Calculated properties

At the r2SCAN level, Si3Ge (space group P-4m2) in which Al replaces 6.25% of the Ge atoms (7.5×10²⁰ cm⁻³) (ordered alloy, periodic array of neutral dopants, at the undoped r2SCAN lattice, no spin-orbit coupling) (remark: not checked against measurements) shows a free holes per dopant of 1.
At the ωB97M-V/SMD//B3LYP-D4 level, the aqueous cleavage of the Si-H bond of Si(NH2)3-H (a cluster model of hydrogen-rich nitride or polysilazane) by water (3 further explicit waters, in pure water, associative path) (remark: this method missed its lab check; probably overstates the barrier, as another protonated group would leave first) shows a free energy of activation ΔG_act (25 °C, max. rise from reactants or any prior minimum, even off-path) of 88.9 kJ mol⁻¹ and a log10 of the pseudo-first-order Eyring rate constant per bond in s⁻¹ at 25 °C in pure water of -2.8.
At the LAK on r²SCAN geometries level, an O atom (of a hydroxyl; neighbours Ga at 1.93 Å (which has 5 O), In at 2.19 Å (6 O); H at 1.001 Å; 1.0 Å from the defect) at interstitial H (charge -1; as a hydroxyl; nearest metals Ga at 2.3 Å, In at 2.5 Å, In at 2.7 Å, In at 2.9 Å and Zn at 3.2 Å) in amorphous In-Ga-Zn oxide (In:Ga:Zn = 2:2:1) (remark: such values missed their lab check; a learned potential made the glass; metals trap two of the electrons, and in HSE06 such forms are almost never as stable as charge +1) shows a ¹⁷O quadrupolar coupling constant C_Q of 5.07 MHz and an electric field gradient asymmetry parameter of 0.57.
According to HSE06 ΔSCF on r²SCAN geometries, interstitial O next to interstitial O in diamond cubic Si (space group Fd-3m) (charge 0, atom: O with 2 Si at 1.62 to 1.65 Å, part of the defect) (remark: such values missed their lab check; one k-point can split like atoms by about 0.3 eV) has an O 1s binding energy minus that of interstitial oxygen in charge state 0 of 0.04 eV.
At the r²SCAN+rVV10 level, a surface W atom (bonded to 10 W, and to N of the adsorbate; 0.2 Å above the adsorbate-free surface's top heavy atom; one of 3 alike) beside intact adsorbed HfCp(NMe2)3 on clean W(110) surface (coverage 0.88 per nm²) shows a shortest W–W bond length of 2.71 angstrom, a longest W–W bond of 3.24 angstrom and a distance from surface W to the bonded N atom of the adsorbate of 2.28 angstrom.
According to r²SCAN on r²SCAN+rVV10 geometries, a surface O atom (bonded to Si, and to Si of the adsorbate; 0.9 Å below the adsorbate-free surface's top heavy atom) beside reacted SiH(NMe2)3 (split into C4H13N2Si (on O) and C2H6N (on Si)) on amorphous SiO2 after drying, with 1.4 free OH/nm² and exposed, strained Si centers (coverage 0.69 per nm²) (remark: one small patch, and a learned potential made the glass; the surface is metastable, as it has a lower form; other products may be lower) has a ground-state Bader charge of O of -1.62 e and a q_Bader(O) with the core hole (hole charge included) of -0.92 e.
At the HSE06 on r²SCAN geometries level, the Frank partial of interstitial type in GaSb (space group F-43m) (Burgers vector 1/3⟨111⟩, line along ⟨110⟩, fault plane (111), lowest core structure found, dipole array with cores 22 Å apart) (remark: this method missed its lab check; the cell has little or no gap, so it may not be converged; bands overlap or are partly filled) shows a highest occupied level relative to the bulk VBM, over both cores (bulk band gap 0.78 eV) of 0.24 eV and a lowest empty electronic level of the two cores, referenced to the bulk Ev (Eg,bulk = 0.78 eV) of 0.35 eV.
At the HSE06 (partly with r²SCAN force constants) + T-matrix and Boltzmann transport level, S on C's site in 4H-SiC (space group P63mc) (4H polytype, hexagonal (h) C site, charge +2, no free-carrier scattering, 1e20 defects/cm³, averaged over directions) (remark: the same calculation in r2SCAN missed its lab check on dopants that give free carriers; the defect's scattering is probably a little low) shows a phonon thermal conductivity at 300 K with mean free paths limited to 20 nm by boundary scattering of 26.7 W/m-K, a phonon thermal conductivity at 300 K with mean free paths limited to 100 nm by boundary scattering of 62.6 W/m-K and a phonon thermal conductivity at 300 K with mean free paths limited to 1000 nm by boundary scattering of 140 W/m-K.
According to transition-state theory on ωB97M-V//r²SCAN+rVV10, the reaction O-H* + Hf(NMe2)4 → O-Hf(NMe2)3* + HNMe2 (Hf(NMe2)4 = tetrakis(dimethylamido)hafnium) at a full inhibitor layer of methanesulfonic acid (bound by MeSO3H + OH* → CH3SO3* + H2O; 4.2 per nm²), less one molecule per cell, on amorphous HfO2 with 6.7 OH per nm² (1.19 nm² cell, gas at 10 Pa) (remark: not checked against measurements; an unconfirmed saddle; one patch of a glass that a learned potential made; the reference layer relaxed to a lower form; with estimated vibrations) has an Arrhenius activation energy of the surface reaction starting from the adsorbed state at 250 °C of 0.28 eV, a base-10 logarithm of the unimolecular rate constant from the adsorbed state in s⁻¹ at 250 °C of 5.2, a log10 of the reverse rate constant in s⁻¹ at 250 °C of 11.9 and a log10 of the reaction probability per surface collision at 250 °C of -5.3.
According to PBEsol, cation–anion codoped Pca2₁ ZrO2 (Ga on 12.5% of cation sites, F on 6.25% of anion sites) (stress-free, one quasi-random Zr28Ga4O60F4 cell, uniform polarization reversal through the tetragonal structure) (remark: not checked against measurements) has a ferroelectric switching energy barrier of 37.8 meV per formula unit, an E_reversed − E_initial (dopants fixed in place) of 36.5 meV per formula unit and a ½ΔP on switching, c-axis component of 37.8 μC/cm2.
At the PBEsol ΔSCF on r²SCAN+rVV10 geometries level, a C atom (in C3H5O2; bonded to 2 O and C) of reacted EtCOOH (split into C3H5O2 (on Ti) and H (on Ti)) on clean TiN(100) surface (coverage 0.86 per nm²) (remark: not checked against measurements; other products may be lower) shows a C 1s XPS chemical shift from C bound to 2 O and one C in gas-phase CH3CH2COOH, with the work function of the surface before adsorption added of -4.48 eV.
According to HSE06 on r²SCAN geometries, an In atom (neighbours O at 2.11, 2.11, 2.15, 2.16 and 2.24 Å; nearest metal Zn at 2.92 Å; 2.5 Å from the defect) at interstitial H (charge 0; as H on metal; nearest metals In at 2.3 Å, In at 2.5 Å, In at 2.6 Å, Ga at 2.7 Å and In at 2.8 Å) in InGaZnO4 in a low-density amorphous state at 4.75 g/cm³ (remark: a learned potential made the glass; the structure isn't a minimum in HSE06; this method's Ga and In couplings were 30 to 70% too small in two measured radicals; the isotropic part lacks core polarization; this form is never the stable one in HSE06) has a ¹¹⁵In isotropic hyperfine coupling constant of -133 MHz, a ¹¹⁵In hyperfine coupling tensor principal component (smallest in magnitude) of -130 MHz, a ¹¹⁵In A-tensor principal value (middle by absolute value) of -133 MHz and a ¹¹⁵In HFCC (largest-magnitude principal component) of -136 MHz.
According to rev-vdW-DF2, an ordered monolayer of the phosphonic acid C11H25O3P (R-PO(OH)2 → RPO3H* + H*, R = undecyl, H* on a surface anion) on pristine α-Al2O3(0001) (5.11 molecules per nm², 1 per cell) (remark: this kind of calculation missed its lab check; protons moved, so the layer isn't quite the equation's product; includes a rearrangement of the surface) has a z_max(molecules) − z_max(uncoated surface), excluding H atoms of 15.2 angstrom.
At the r²SCAN+rVV10 level, the reaction Si-N + NH3 → Si-NH2 + H-N of one molecule with one Si-N bond in Si4O5N2 glass (at one 1.71 Å bond picked as typical, with the attacked Si bonded to 1 O and 3 N, and the leaving N to 3 Si at angles of 113° and 119° to the bond, with the molecule beside it, before it reacts) (remark: a learned potential made the glass; other bonds change too) shows an internuclear distance r between the attacked silicon and the leaving nitrogen of 1.71 angstrom, a Si–N distance (attacked atom to the molecule's N) of 3.80 angstrom, a distance between the N of the molecule and the transferred H of 1.02 angstrom and a separation between the departing nitrogen and the hydrogen being transferred of 4.77 angstrom.
At the RPBE//r²SCAN+rVV10 level, the reaction Si-H* + Hf(NMe2)4 → Si-Hf(NMe2)3* + HNMe2 (ligand exchange on a hydrogen-ended surface) on Si0.5Ge0.5(100)-(2×1), with one H on each dimer atom (1.22 nm² cell) (remark: not checked against measurements; one random arrangement of the alloy) shows an adsorption energy prior to reaction, negative for binding of 0.53 eV, an E_rxn (separated products vs. separated reactants) of 0.66 eV, a reaction energy from separated reactants to adsorbed products, before desorption of 1.21 eV and a desorption energy of the gaseous product of -0.56 eV.
At the r²SCAN+rVV10 level, one HCl molecule in a-SiO2 with OH:Si = 1:6 (Si36O75H6 cell) (at one cell's bottleneck, centred 0.51 Å from the nearest atom of the undisturbed glass, closest contact H to O 1.60 Å) (remark: not checked against measurements; the glass is a bond-switching model; the top is approximate, as no saddle converged) shows a permeation activation energy EP (maximum along the most favorable pathway through the glass, measured from the free gas) of 0.70 eV, a diffusion barrier (highest point on the lowest-barrier path through the glass, relative to the lowest-energy site) of 1.16 eV and a ZPE-corrected minus uncorrected permeation barrier of 0.06 eV.
At the r²SCAN+rVV10//rev-vdW-DF2 level, AlH3Cl_ads → AlH2Cl_ads + H_ads on aluminum-terminated Al3Ti(110) (remark: this method puts whole depositions too far uphill) shows an energy of reaction with all species adsorbed separately of -0.10 eV.
According to rev-vdW-DF2, CCHCHCHCCC adsorbed on Al/Co-terminated CoAl(110) (remark: this method missed its lab check) has a formation energy (reference species: CH4(g), H2(g)) of 8.83 eV.
According to r2SCAN, niobium nitride (NbN) (space group #225) (in tension along [100], other stresses relaxed) (remark: in r2SCAN the structure is unstable, or nearly so, even before it's strained) has a Nb-N bond length (most elongated bond of this type) under a tensile strain of 12.5% of 2.481 angstrom and a Nb-N bond length (most elongated bond of this type) under a tensile strain of 15% of 2.536 angstrom.
According to rev-vdW-DF2, atomic Cl adsorbed on Al-terminated θ-CuAl2(001) precovered with 4.1 CH3 per nm² (1.46 nm² cell) (remark: the surface itself rearranges) has a net Bader charge of the adsorbate of -0.89 e, an adsorption-induced work function change of 0.02 eV and a largest harmonic frequency of the adsorbed species of 215 cm-1.
At the ωB97M-V/SMD//B3LYP-D4 with 12 explicit outer waters level, [SnCl3(OH)(H2O)2] = [SnCl3(OH)2(H2O)]⁻ + H⁺ in aqueous solution (remark: this method missed its lab check; the method's mean absolute error on like measurements is 1.6 log units) shows an acid dissociation constant (pKa) at 25 °C of 5.0 and a standard Gibbs energy of reaction (ΔrG°) at 25 °C of 28.8 kJ mol⁻¹.
According to LC-ωPBE-D3(BJ)/SMD//B3LYP-D4 with no outer waters, the binding of the C3H6NO3⁻ anion to [Co(H2O)6]²⁺ yielding [Co(C3H6NO3)(H2O)4]⁺ + 2 H2O in water (ligand, in any protonation state: L-serinate) (remark: the same calculation in ωB97M-V/SMD missed its lab check; the method's mean absolute error on like measurements is 8.8 log units) has a log10 of the association constant at 25 °C of 14.6.
According to r²SCAN+rVV10, a surface Ru atom (bonded to 2 H and 9 Ru; 1.2 Å below the adsorbate-free surface's top heavy atom) beside the adsorbed product of the step H2 → H* + H* (H2 dissociates at a bond to H) on O-precovered Ru(0001) (0.25 ML, hcp sites, 2×2) (coverage 0.99 per nm²) (remark: the product may have lower forms) has a bond distance R(Ru–H) of 1.83 angstrom, a shortest Ru–Ru bond length of 2.59 angstrom and a longest Ru–Ru bond of 2.74 angstrom.
According to r²SCAN with spin–orbit coupling, ScOsGe (space group P-62m) (r2SCAN structure) has a ballistic conductance per unit area across the (0001) plane of 0.394 ×10¹⁵ S/m², a ballistic conductance per unit area across the (10-10) plane of 0.0613 ×10¹⁵ S/m², a ballistic conductance per unit area across the (11-20) plane of 0.0614 ×10¹⁵ S/m² and a ballistic conductance per unit area across the (10-11) plane of 0.343 ×10¹⁵ S/m².